First-principles data

formula; symmetry; theory; remark; maximum zone-center phonon frequency (no LO-TO splitting) [cm⁻¹]
Sn2BaO3; Imma; DFT-PBEsol; without LO-TO splitting; 577
ZnAu4Ge; Fddd; DFT-PBEsol; without LO-TO splitting; 187
Al2PtBa2; R-3m; PET-OMAD-S (machine-learned potential); without LO-TO splitting; 326
HgCu2SiS3Se; Cm; DFT-PBEsol; without LO-TO splitting; 487